Computed values

formula & symmetry & case & method & remark & surface formation energy [J m-2] \\
\hline
alpha-Ti₂Be₁₇(011̄1) surface & - & - & r²SCAN & - & 2.71 \\
PbYBiZrO₆(113) surface & P4bm, No. 100 & - & r2SCAN+rVV10 & may be polar & 0.81 \\
AgZn₂BO₄(110) surface & I4̄2m, No. 121 & - & r²SCAN & - & 0.92 \\
YbCu₂Al(101̄2) surface & P6₃/mmc, No. 194 & - & r²SCAN & - & 1.31 \\
HfTaZnGa₄Ge(112) surface & Pmm2, No. 25 & - & r²SCAN & - & 1.40 \\
Ca2BAsN4 & I-4 & (301) surface, another cut & r²SCAN & may be polar & 1.21 \\
Sr₂MnWO₆(101̄) surface & P2₁/c, No. 14 & - & r²SCAN & - & 1.15 \\
BPH₄(011) surface & Amm2, No. 38 & - & r2SCAN+rVV10 & may be polar & 0.36 \\
Ni₂Be₃Si(0001) surface & P3m1, No. 156 & spin-paired calculation & r²SCAN & - & 1.79 \\
Fe₂MnGa(111) surface & Fm3̄m, No. 225 & - & r²SCAN & - & 2.13 \\
AlB2-type VB2 & P6/mmm & (10-11) surface & r²SCAN & - & 2.15 \\
Na₃W₂O₇(100) surface & Cmc2₁, No. 36 & - & PBEsol & - & 0.39 \\
ErScZr2Ru4 & P4/mmm & (101) surface & r²SCAN & - & 2.33 \\
CeMnO₃(100) surface & Pnma, No. 62 & - & r²SCAN & - & 0.98 \\
D022 TiAl3 & I4/mmm & (101) surface & r²SCAN & - & 1.88 \\
Hg₂WO₅(101) surface & P1, No. 1 & - & r²SCAN & - & 0.20 \\
Ta₆PtAl(201) surface & Pm3̄, No. 200 & - & r²SCAN & - & 2.62 \\
MgBeH₄(100) surface & I4₁/amd, No. 141 & - & r2SCAN+rVV10 & - & 0.48 \\
CaCrTi(PO4)3 & R3c & (10-14) surface & r2SCAN+U & - & 0.84 \\
Mg₂GaSbN₄(011) surface & Pc, No. 7 & - & r²SCAN & may be polar & 1.55 \\
Rb₂Se₂O₇(100) surface & C2/c, No. 15 & - & r²SCAN & - & 0.15 \\
CuAl2-type Ta2Ni & I4/mcm & (310) surface, no spin & r²SCAN & - & 3.02 \\
Mo₃O₆F₂(103̄) surface & P2/m, No. 10 & - & r²SCAN & perhaps lowered by a distortion & 0.67 \\
AgSi₂As₃(021) surface & Cc, No. 9 & - & r2SCAN+rVV10 & - & 0.72 \\
LuYO₂(O₂) & Cm, No. 8 & (201) surface plane & r²SCAN & - & 1.13 \\
MgCr₂O₄(100) surface & Fd3̄m, No. 227 & - & r²SCAN & may be polar & 2.02 \\
Mo₃Ir(321) surface & Pm3̄n, No. 223 & - & PBEsol & - & 3.19 \\
Ag₃In₈Ga(001) surface & C2, No. 5 & - & r²SCAN & - & 0.63 \\
BaAg4Al & P-6m2 & (10-10) surface & r²SCAN & - & 0.72 \\
Sc₃PbBiTe(202̄1) surface & P6₃mc, No. 186 & - & r2SCAN+rVV10 & - & 1.01 \\
LiAlP₂Se₆(0001) surface & P3̄1c, No. 163 & - & r2SCAN+rVV10 & - & 0.13 \\
Cd₂In₆Sn₂AsP₉(111) surface & C2, No. 5 & - & r2SCAN+rVV10 & may be polar & 0.91 \\